DFT results

Q: What does r²SCAN give for cubic Rh in Fm$\bar{3}$m (stretched along [100] with all other stress components relaxed to a constant 2 GPa hydrostatic tension, stress and strain in excess of their hydrostatic values) (remark: run without spin, though a magnetic state lies lower at the highest stress; past the first instability in r2SCAN)?
A: The minimum Rh–Rh distance at maximum stress among atoms that are neighbors in the unstrained crystal is 2.53 Å and the length of the longest original Rh–Rh bond at the stress maximum is 3.05 Å.

Task: estimate the HSE06 ΔSCF result for an Al atom (bonded to 4 O at 1.75 to 1.85 Å; 3.6 Å from the defect's centre; 1.5 Å into the amorphous Al2O3 from the interface) at interstitial H (charge +1; 4.0 Å into the amorphous Al2O3 from the interface) in a stack of amorphous Al$_{2}$O$_{3}$/amorphous SiO$_{2}$ heterostructure (remark: atoms' shifts narrowly missed their lab check; one small model of the interface; the frozen core made Al's shifts 12% off in test molecules).
Answer: ΔE$_{B}$(Al 2p) referenced to the average line position inside the a-Al$_{2}$O$_{3}$ layer without the defect 1.17 eV

Q: What does DD-PBE0 give for N-doped amorphous Ga-Zn-O (one N_O, Ga:Zn = 1:2) (O site whose first shell was Zn at 1.90, 1.92, 1.95 and 2.04 Å, electron chemical potential at the CBM, atomic chemical potentials set by ½N$_{2}$ and ½O$_{2}$) (remark: a learned potential made the glass; not checked against measurements, and a related check on crystals missed; a single hole may be bound too weakly; one site in one model)?
A: The defect formation energy E^f[X^q] for q = 0 is 4.86 eV.

Q: What does r²SCAN+rVV10 give for adsorption structure of HfBr$_{4}$ on bare, non-hydroxylated m-WO$_{3}$(001) (not dissociated, surface concentration 0.92E14 cm-2)?
A: The shortest Br-W bond length between adsorbate and surface is 3.01 Å, the shortest Hf-O bond length between adsorbate and surface is 2.12 Å and the largest Δr(Br–Hf) upon adsorption is 0.136 Å.